DFT results

4H-SiC, nearest-neighbor P_Si–Be_Si pair, 4H polytype, charge 0, spin 1/2, on the hexagonal site of Si and the quasi-cubic site of Si, about C1 symmetry, nucleus: Si with 4 C at 1.86 to 1.90 Å, 1.86 Å from the atom with the most spin, the highest in isotropic coupling's size of 3 such by DD-PBE0 on HSE06 geometries (remark: the isotropic part lacks core polarization) => isotropic ²⁹Si hyperfine coupling a 25.5 MHz, axial ²⁹Si hyperfine coupling b (A∥ = a + 2b) -1.07 MHz